First-principles data

We ran optB88-vdW on Pt₄SeS₅Te₂ (space group P1, #1) (remark: doubtful: it includes the strain energy of another functional's geometry) and found that its formation energy is -0.39 eV/atom.
When Fe₄Rh₅Cu (space group P4/mmm, #123) is calculated with DFT (PBEsol), the formation energy is 0.03 eV/atom.
We ran r²SCAN+D3(BJ) on ZrVSe₄ (space group P2/m, #10) and found that its formation energy is -1.15 eV/atom.
We ran SevenNet-l3i5 (machine-learned potential) on Ca₂Ag₂BiSb (space group Pmc2₁, #26) and found that its formation energy is -0.62 eV/atom.
When LaCoZn (space group P6̄2m, #189) is calculated with optPBE-vdW (remark: doubtful: it includes the strain energy of another functional's geometry), the formation energy is -0.23 eV/atom.
We ran DFT (PBEsol) on YLu₅Ru₄Ni₂ (space group I4/mmm, #139) and found that its formation energy is -0.41 eV/atom.
When BaLaGe₂ (space group Cmcm, #63) is calculated with PBEsol+D3(BJ) (remark: doubtful: it includes the strain energy of another functional's geometry), the formation energy is -0.78 eV/atom.
We ran BEEF-vdW on Tl₂WBr₆ (space group I4/m, #87) (remark: doubtful: it includes the strain energy of another functional's geometry) and found that its formation energy is -0.78 eV/atom.
We ran HSE06 hybrid DFT on SnSe₃ (space group P2₁/m, #11) (remark: doubtful: it includes the strain energy of another functional's geometry) and found that its formation energy is -0.09 eV/atom.
We ran r2SCAN meta-GGA on VNbO₄ (space group P4̄2₁m, #113) and found that its formation energy is -2.87 eV/atom.
When Cd₂As₂O₇ (space group P1̄, #2) is calculated with DFT-LDA (remark: doubtful: it includes the strain energy of another functional's geometry), the formation energy is -1.42 eV/atom.
We ran r2SCAN meta-GGA on Sn₄Ge₆S₂Te₅Se₃ (space group Pm, #6) (remark: doubtful: it includes the strain energy of another functional's geometry) and found that its formation energy is -0.16 eV/atom.
We ran HSE06 hybrid DFT on Lu₂TlF₇ (space group Cmmm, #65) and found that its formation energy is -3.79 eV/atom.
When Ni6Ga8Al (space group R-3) is calculated with r2SCAN meta-GGA, the formation energy is -0.45 eV/atom.
We ran r2SCAN meta-GGA on Ti₃MoN₂ (space group C2/m, #12) and found that its formation energy is -1.16 eV/atom.
We ran r²SCAN+rVV10 on RuTlOCl₄ (space group C2/m, #12) and found that its formation energy is -0.98 eV/atom.
We ran SCAN+rVV10 on Ca₃Ga₂P₄ (space group C2/c, #15) (remark: doubtful: it includes the strain energy of another functional's geometry) and found that its formation energy is -1.01 eV/atom.
We ran r²SCAN+D3(BJ) on a two-dimensional crystal of Re₂S₃Se (space group P1̄, #2) (1L) and found that its formation energy is -0.58 eV/atom.
When Hf₅ScRu₄Ni₂ (space group I4/mmm, #139) is calculated with MACE-MPA-0 (machine-learned potential), the formation energy is -0.67 eV/atom.
We ran HSE06 hybrid DFT on double perovskite LiLa₂NbO₆ and found that its formation energy is -3.17 eV/atom.
We ran r2SCAN meta-GGA on Rb3K3Cd6AsP5 (space group P31m) and found that its formation energy is -0.47 eV/atom.
When RbNaPb2SbAs (space group Cm) is calculated with PET-MAD-S 1.6 (machine-learned potential), the formation energy is -0.41 eV/atom.
When Ba₂MgS₂I₂ (space group I4/mmm, #139) is calculated with PBEsol+D3, the formation energy is -2.26 eV/atom.
We ran r2SCAN meta-GGA on CdSn₄Te₅ (space group I4, #79) (remark: doubtful: it includes the strain energy of another functional's geometry) and found that its formation energy is -0.28 eV/atom.